BiIn2S4 (P4/nnc) was studied in r²SCAN+rVV10, where its Bi-projected mean phonon frequency equals 75 cm^-1, its In-projected mean phonon frequency equals 122 cm^-1 and its S-projected mean phonon frequency equals 233 cm^-1.
Within r²SCAN+rVV10, KTlHgSnTe4 (I222) is found to have a K-projected mean phonon frequency of 109 cm^-1, a Tl-projected mean phonon frequency of 36 cm^-1, a Hg-projected mean phonon frequency of 57 cm^-1, a Sn-projected mean phonon frequency of 128 cm^-1 and a Te-projected mean phonon frequency of 90 cm^-1.